Simulation summary

| compound | space group | case | method | remark | result |
|---|---|---|---|---|---|
| an O vacancy in amorphous In-Ga oxide (In:Ga = 1:2) | - | 180-atom sample no. 5, Fermi level at the conduction band minimum, against ½O2 | DD-PBE0 | a learned potential made the glass; not checked against measurements | formation energy of the energetically most favourable site, charge +2 3.34 eV; formation energy of the energetically most favourable site, charge 0 2.80 eV |
| reaction cyclo[C(CH2CH3)CH2CH2CHCH]* → EtCpH* + H* on Ru(10-15) | - | EtCpH: 1-ethylcyclopentadiene | RPBE//rev-vdW-DF2 | - | E_TS − E_IS, with the adsorbed reactant as initial state 0.18 eV |
| interstitial fluorine at the commensurate Ru(0001)/NiAl(110) interface | - | lowest-energy interstitial configuration, solute areal density 1/(0.93 nm²), 8-to-15 surface-cell match at 30° rotation, Ru strained -0.2% and -2.2% to fit | DFT-r2SCAN | not checked against measurements; an idealized interface, with no sites tried inside the Ru | solute segregation energy from a bulk interstitial position in NiAl (negative for binding) -0.85 eV |
| gas-phase reaction ZnMe(OSiMe3) → ZnMe + OSiMe3 | - | - | CCSD(T)//PBE0-D3(BJ) | not checked against measurements | BDE at 298 K 470.9 kJ mol⁻¹ |
| Hf2Ni3Si4 | #64 | relaxed using the r2SCAN functional, a the shortest axis and b the longest | DFT-PBEsol | - | ⟨v_F⟩ 3.87 ×10⁵ m/s |
| a-InGaZnO (In:Ga:Zn = 10:1:1) | - | O atom (bonded to 2 In and 1 Ga; to 2 In, 1 Ga and 1 Zn without the defect; 3.07 Å from the defect) at an O vacancy holding one H (charge +1; as H on metal; the missing O was bonded to 3 In; nearest metals In at 2.1 Å, In at 2.3 Å, In at 2.4 Å, In at 2.9 Å and Zn at 3.2 Å) | HSE06 on r²SCAN geometries | such values missed their lab check; a learned potential made the glass | ¹⁷O C_Q 4.57 MHz |
| Hf0.5Zr0.5O2:Y (12.5 cat%) in the monoclinic P21/c phase with compensating V_O on 3.12% of sites | - | 0% biaxial strain relative to the polar phase's (001) plane, lowest-energy orientation for this phase, one Hf14Zr14Y4O62 SQS cell | DFT-PBEsol | not checked against measurements | shortest edge length of the pseudo-cubic unit cell 5.073 Å; second-longest pseudocubic lattice parameter 5.245 Å; longest pseudocubic lattice parameter 5.314 Å |
| a free-standing (001) film of 6 cation layers cut from polar orthorhombic (Pca21) HfO2 | - | polar axis c, with 2 × (O replaced by NH) on each face per 26 Å² cell, faces named by its polarization as cut | r²SCAN+rVV10 | not checked against measurements | energy of the parent bulk crystal relative to the bulk monoclinic (P21/c) phase 44.8 meV per cation |
| the gas-phase reaction TaF4Br → TaF4 + Br | - | - | a collision-limit estimate on CCSD(T)//PBE0-D3(BJ) | not checked against measurements | log10 of an upper bound on the high-pressure rate constant in s⁻¹ at 200 °C -21.4; log10 of an upper bound on the high-pressure rate constant in s⁻¹ at 300 °C -14.7; log10 of an upper bound on the high-pressure rate constant in s⁻¹ at 400 °C -10.0 |
| gas-phase reaction ScH3 + NH3 → ScH2(NH2) + H2 | - | - | ωB97M-V//PBE0-D3(BJ) in PySCF | not checked against measurements | enthalpy of reaction at 298 K -115.8 kJ mol⁻¹ |
| amorphous SiO2 with 4.1 OH/nm² | - | H2 adsorbed on a full inhibitor layer of (diethylamino)trimethylsilane (bound by SiMe3(NEt2) + H* → SiC3H9* + C4H11N; 2.8 per nm²), 1.45 nm² supercell | r²SCAN+rVV10 | one patch of a glass that a learned potential made; the slab has a lower form | minimum distance between hydrogen atoms of the molecule and surface hydrogen atoms 2.58 Å; net Bader charge of the adsorbed molecule 0.00 e |
| gas-phase dissociation AuMe3⁺ → AuMe2 + CH3⁺ | - | - | ωB97M-V//ωB97X-D3(BJ) | not checked against measurements | dissociation energy D_0 3.31 eV |
| chlorine substituting for oxygen in amorphous indium gallium oxide with In:Ga = 1:1 | - | original O-site coordination: 1 Ga + 2 In at 1.83, 2.09 and 2.10 Å, respectively | DFT-r2SCAN | a learned potential made the glass; not checked against measurements; one site in one model; the ion has left its site, so it's more like an interstitial near a neutral vacancy | (+/-) defect level below the bottom of the conduction band -0.58 eV |
| bixbyite In2O3 | Ia-3 | Ge on In's site next to Si on In's site, charge +2, on the In site with 6 O at 2.13 to 2.23 Å, atom: O with 1 Si at 1.69 Å and 2 In at 2.32 to 2.47 Å, 1.7 Å from the defect | DFT-r2SCAN | - | ground-state Bader charge of O -1.50 e; defect-induced change in the Bader charge on oxygen -0.21 e |
| Ir-on-Ir(111) thermal ALD with a CpIr(ethylene)2 half-cycle followed by the O3 half-cycle | - | doses: 10 Pa for 2 s then 100 Pa for 10 s, with 5 s purges | a mean-field microkinetic model on optB88-vdW//rev-vdW-DF2 (worse than guessing on published processes) | this model missed its lab check; the model has no sink for the precursor's carbon, so any that stays limits growth; saturation is unsure, as dense layers rebuild the surface; no growth of Ir, with solid IrO2 favoured; that may be false, as this functional puts deposition too far uphill | net GPC (Ir, 200 °C) 0.00 atoms/nm² |
| Ta | #229 | H-N interstitial pair, 108-site supercell, H–N distance 2.13 Å, 3 shared host neighbors, H coordinated by 4 Ta and N by 6 Ta | DFT-r2SCAN | - | relaxation volume difference ΔΩ_rel (pair minus sum of isolated defects) 0.0 Å³; greatest distance moved by a host atom 0.38 Å; Bader charge on H -0.66 e; shortest H-Ta interatomic distance 1.82 Å; Bader charge on N -1.73 e; shortest N-Ta interatomic distance 2.01 Å |
| wurtzite GaN | P63mc | Sc on Ga's site next to a vacancy of N, net spin 0 μB at charge +1 and 1 μB at charge 0 | HISS + one-dimensional multiphonon theory with HSE06 coupling | from an extrapolated curve; other routes probably dominate; such values missed their lab check badly, and real capture can be far faster | electron capture cross section by direct multiphonon emission at 300 K for the defect in charge state +1 1.7e-16 cm² |
| wurtzite AlN with B on 8.33% of the cation sites, with the dopants filling whole columns along c | - | stress-free, Al44B4N48 cell, uniform polarization reversal through the layered hexagonal structure | HSE06 on r²SCAN+rVV10 geometries | - | calculated band gap (at the transition state) 4.1 eV |
| gas-phase DEA channel TiCl(OH)2 + e⁻ → TiCl(OH)⁻ + OH | - | - | PBE0-D3(BJ)//ωB97X-D3(BJ) | not checked against measurements | thermodynamic energy threshold E_thr at 0 K 4.24 eV |
| Mo(110) (clean surface) | - | tricarbonyl(cycloheptatriene)molybdenum adsorbed on a full inhibitor layer of butylphosphonic acid (bound by BuPO3H2 → PC4H10O3* + ½ H2; 5.9 per nm²), cell footprint 1.54 nm², gas pressure set to 10 Pa | transition-state theory on rev-vdW-DF2//r²SCAN+rVV10 | not checked against measurements; with estimated vibrations | log10 of the equilibrium fractional coverage of the molecular (non-dissociated) precursor state at 250 °C, ignoring its reactions -10.8 |
| Ru(0001)/double-layer graphene coincidence interface containing Cu | - | one solute in every 0.82 nm², 13:16 surface cells coincident, 13.9° twist, graphene lattice strained by -1% and -1% | RPBE+D4 | not checked against measurements; an idealized interface, with no sites tried inside the graphene | lowest segregation energy, referenced to a substitutional site in bulk Ru (negative values favour segregation) -1.03 eV |
| t-ZrO2:Al (P42/nmc) with 6.25% Al on the cation sublattice and 1.56% charge-compensating V_O on the O sublattice | - | +1% biaxial strain relative to the polar phase's (001) plane, lowest-energy orientation for this phase, one Zr30Al2O63 SQS cell | r²SCAN+rVV10 | the tetragonal cell is distorted, and is tetragonal only on average | CN_eff(Al) 4.0; average length of bonds to Al 1.808 Å; CN_eff(Zr) 6.2; average length of bonds to Zr 2.135 Å; CN_eff(O) 3.0; average length of bonds to O 2.111 Å |
| gaseous CHF2CN | - | name: difluoroacetonitrile | r²SCAN-D4//ωB97X-D3(BJ) | not checked against measurements; the ion is at best metastable; a dipole-bound anion wouldn't show in this basis | EA (adiabatic, highly elongated anion geometry) 0.16 eV |
| monoclinic ZrO2 | #14 | point defect Al(Zr), q = 0, S = 1/2, approximately C1 symmetry | DFT-HSE06 | a lower, rearranged state exists | combined contribution of all aluminum atoms to the net spin magnetisation -0.01 electrons; combined contribution of all oxygen atoms to the net spin magnetisation 1.03 electrons; combined contribution of all zirconium atoms to the net spin magnetisation -0.03 electrons |